r²SCAN+rVV10 predicts that Rb$_2$LiSb (Cmcm) has an electric field gradient V$_{zz}$ at Rb of -2.86 ×10²¹ V/m², a η$_Q$(Rb) of 0.71, an absolute value of the nuclear quadrupole coupling constant of rubidium of 9.24 MHz, a highest ν$_{NQR}$(Rb) of 5.00 MHz, an electric field gradient V$_{zz}$ at Li of -0.37 ×10²¹ V/m² and a η$_Q$(Li) of 0.03. r²SCAN gives MgSn$_2$ (R$\bar{3}$m) a density of states at the Fermi energy including spin-orbit interaction of 0.30 per eV per atom. r²SCAN+rVV10 predicts that Sn6As2Te3S (C2/m) has a resistivity–mean free path product along the worst axis of 24.6 ×10⁻¹⁶ Ω m². r²SCAN gives CeRhAs (Pnma) a m$_e$* along a of 4.9 m0, a conduction-band effective mass along c of 14 m0 and an electron mass parallel to the b-axis of 14 m0. r²SCAN predicts that CuCrIrO$_6$ (P$\bar{3}$1c) has a closest Cr–O contact distance of 1.89 Å, a closest Ir–O contact distance of 1.93 Å and a closest Cu–O contact distance of 2.08 Å. r²SCAN gives YIrIn$_4$ (Cmcm) a R at λ = 450 nm of 58 %, a R at λ = 550 nm of 58 %, a R at λ = 633 nm of 58 % and a R at λ = 650 nm of 58 %. r²SCAN gives LaMg$_2$Pd (Cmcm) a bare plasma frequency ω$_{pl}$ of 3.15 eV, an rms band velocity at the Fermi level of 4.06 ×10⁵ m/s, a ρ$_{0λ}$ product of 22.1 ×10⁻¹⁶ Ω m², a lowest plasma frequency ω$_p$ of 2.00 eV, an ω$_p$,max of 4.05 eV and a figure of merit ρλ along the optimal transport axis of 14.5 ×10⁻¹⁶ Ω m². r²SCAN gives β-FeSi$_2$ an electron mass parallel to the b-axis of 2.6 m0, a conduction-band effective mass along c of 3.6 m0 and a m$_e$* along a of 6.8 m0. r²SCAN gives YCuSn (P63/mmc) an electric field gradient V$_{zz}$ at Y of -1.43 ×10²¹ V/m², a η$_Q$(Y) of 0.00, an electric field gradient V$_{zz}$ at Cu of 4.26 ×10²¹ V/m², a η$_Q$(Cu) of 0.00, an absolute value of the nuclear quadrupole coupling constant of copper of 22.7 MHz and a highest ν$_{NQR}$(Cu) of 11.3 MHz. r²SCAN predicts that Y$_5$MgCu$_4$ (P4/mmm) has a C$_{11}$ of 107 GPa, a C$_{12}$ of 46.0 GPa, a C$_{13}$ of 44.8 GPa, a C$_{33}$ of 84.7 GPa, a C$_{44}$ of 37.1 GPa and a C$_{66}$ of 33.2 GPa. r²SCAN gives LaRuAl11 (C2/m) a C$_{46}$ of -12.5 GPa. r²SCAN+U gives TlMnF$_4$ (C2/c) a C$_{46}$ of -7.6 GPa.